DFT results

r2SCAN predicts that ZrTi6Sn6 (P6/mmm) has a modulus of the titanium nuclear quadrupole coupling e²Qq/h of 23.1 MHz and a maximum titanium nuclear quadrupole resonance (NQR) frequency of 4.81 MHz.
r2SCAN predicts that Li3VO4·6H2O (R3) has a modulus of the vanadium nuclear quadrupole coupling e²Qq/h of 1.05 MHz and a maximum vanadium nuclear quadrupole resonance (NQR) frequency of 0.224 MHz.
r2SCAN+U predicts that CrLaO3 (R-3c) has a modulus of the chromium nuclear quadrupole coupling e²Qq/h of 1.40 MHz, a maximum chromium nuclear quadrupole resonance (NQR) frequency of 0.698 MHz, an EFG Vzz (O) of 4.41 ×10²¹ V/m², a (Vxx − Vyy)/Vzz at the O site of 0.27, a modulus of the oxygen nuclear quadrupole coupling e²Qq/h of 2.73 MHz and a maximum oxygen nuclear quadrupole resonance (NQR) frequency of 0.807 MHz.
r2SCAN+U predicts that F6KLiW (C2/c) has a modulus of the lithium nuclear quadrupole coupling e²Qq/h of 0.067 MHz, a maximum lithium nuclear quadrupole resonance (NQR) frequency of 0.035 MHz, an EFG Vzz (W) of -27.0 ×10²¹ V/m² and a (Vxx − Vyy)/Vzz at the W site of 0.43.
r2SCAN gives K2MnCr2S6 (C2/m) a modulus of the manganese nuclear quadrupole coupling e²Qq/h of 7.60 MHz, a maximum manganese nuclear quadrupole resonance (NQR) frequency of 2.22 MHz, an EFG Vzz (Cr) of 0.95 ×10²¹ V/m², a (Vxx − Vyy)/Vzz at the Cr site of 0.18, a modulus of the chromium nuclear quadrupole coupling e²Qq/h of 3.45 MHz and a maximum chromium nuclear quadrupole resonance (NQR) frequency of 1.73 MHz.
r2SCAN+U gives Co2CuO8P2 (P-1) a modulus of the cobalt nuclear quadrupole coupling e²Qq/h of 71.9 MHz, a maximum cobalt nuclear quadrupole resonance (NQR) frequency of 15.2 MHz, an EFG Vzz (P) of -1.76 ×10²¹ V/m² and a (Vxx − Vyy)/Vzz at the P site of 0.29.
r2SCAN predicts that PRuSb (P21/c) has a modulus of the antimony nuclear quadrupole coupling e²Qq/h of 287 MHz, a maximum antimony nuclear quadrupole resonance (NQR) frequency of 78.3 MHz, an EFG Vzz (P) of -6.04 ×10²¹ V/m² and a (Vxx − Vyy)/Vzz at the P site of 0.77.
r2SCAN gives Hf6Sb2Ti (P-62m) a modulus of the antimony nuclear quadrupole coupling e²Qq/h of 19.3 MHz and a maximum antimony nuclear quadrupole resonance (NQR) frequency of 5.78 MHz.
r2SCAN predicts that La2Pt3ZnAl4 (P-4m2) has a modulus of the zinc nuclear quadrupole coupling e²Qq/h of 8.97 MHz and a maximum zinc nuclear quadrupole resonance (NQR) frequency of 2.69 MHz.
r2SCAN gives La4N4OSr (I4/m) a modulus of the lanthanum nuclear quadrupole coupling e²Qq/h of 47.2 MHz, a maximum lanthanum nuclear quadrupole resonance (NQR) frequency of 9.79 MHz, an EFG Vzz (O) of 0.29 ×10²¹ V/m², a (Vxx − Vyy)/Vzz at the O site of 0.00, a modulus of the oxygen nuclear quadrupole coupling e²Qq/h of 0.176 MHz and a maximum oxygen nuclear quadrupole resonance (NQR) frequency of 0.053 MHz.
r2SCAN+U predicts that CoKLuO3 (Cmcm) has a modulus of the lutetium nuclear quadrupole coupling e²Qq/h of 1555 MHz, a maximum lutetium nuclear quadrupole resonance (NQR) frequency of 306 MHz, an EFG Vzz (Co) of 9.19 ×10²¹ V/m², a (Vxx − Vyy)/Vzz at the Co site of 0.31, a modulus of the cobalt nuclear quadrupole coupling e²Qq/h of 93.3 MHz and a maximum cobalt nuclear quadrupole resonance (NQR) frequency of 19.8 MHz.
r2SCAN+U predicts that O4VZr (I41/a) has a modulus of the vanadium nuclear quadrupole coupling e²Qq/h of 2.92 MHz, a maximum vanadium nuclear quadrupole resonance (NQR) frequency of 0.625 MHz, an EFG Vzz (O) of -3.13 ×10²¹ V/m², a (Vxx − Vyy)/Vzz at the O site of 0.95, a modulus of the oxygen nuclear quadrupole coupling e²Qq/h of 1.94 MHz and a maximum oxygen nuclear quadrupole resonance (NQR) frequency of 0.516 MHz.
r2SCAN predicts that CrLa2N3 (Immm) has a modulus of the chromium nuclear quadrupole coupling e²Qq/h of 36.7 MHz and a maximum chromium nuclear quadrupole resonance (NQR) frequency of 19.1 MHz.
r2SCAN predicts that AlCuLaPd (R3m) has a modulus of the palladium nuclear quadrupole coupling e²Qq/h of 214 MHz, a maximum palladium nuclear quadrupole resonance (NQR) frequency of 64.3 MHz, an EFG Vzz (Cu) of 6.95 ×10²¹ V/m², a (Vxx − Vyy)/Vzz at the Cu site of 0.00, a modulus of the copper nuclear quadrupole coupling e²Qq/h of 36.9 MHz and a maximum copper nuclear quadrupole resonance (NQR) frequency of 18.5 MHz.
r2SCAN+rVV10 predicts that orthorhombic MgC2O4·2H2O has a modulus of the hydrogen nuclear quadrupole coupling e²Qq/h of 0.242 MHz, a maximum hydrogen nuclear quadrupole resonance (NQR) frequency of 0.189 MHz, an EFG Vzz (C) of 3.66 ×10²¹ V/m² and a (Vxx − Vyy)/Vzz at the C site of 0.26.
r2SCAN predicts that Ge2Nb2Ti (P4/mbm) has a modulus of the niobium nuclear quadrupole coupling e²Qq/h of 14.9 MHz, a maximum niobium nuclear quadrupole resonance (NQR) frequency of 2.30 MHz, an EFG Vzz (Ge) of 5.62 ×10²¹ V/m², a (Vxx − Vyy)/Vzz at the Ge site of 0.16, a modulus of the germanium nuclear quadrupole coupling e²Qq/h of 26.6 MHz and a maximum germanium nuclear quadrupole resonance (NQR) frequency of 4.43 MHz.